First-principles data

PBE+U run on Eu5Al2Sb6 (Pbam) finished: magnetic moment = 2.7 μ_B/atom